compound, space group, system, theory, remark, maximum site-projected spin moment [Bohr magnetons]
ramsdellite manganese dioxide, "Pnma, #62", "(100) facet, 18.1 Å film", HSEsol, not the ground state, 2.583
pre-perovskite PTO, -, "In replacing Pb (In_{Pb}), 1 in 8", DFT (PBE), doubtful, 0.104